{"formula": "Ba3(VO)2(PO4)4", "sg": "P-1", "case": "W on V's site, in equilibrium with the phases into which the crystal would decompose", "xc": "r2SCAN with HSE06 band edges", "remark": "further charges may be stable", "formation energy with Fermi level at valence band top (charge 0) [eV]": 0.11}